Computed values

Compound; Symmetry; Theory; E(VB) − E(VB−1) [eV]
C30H24N6; P-1; r²SCAN+rVV10; 0.01
RuMg2Na2H8; Pbam; r²SCAN; 0.00
Li6GeO4Br2; F-43m; r²SCAN; 0.00
C14H8N4S2; P2_1/c; r²SCAN+rVV10; 0.00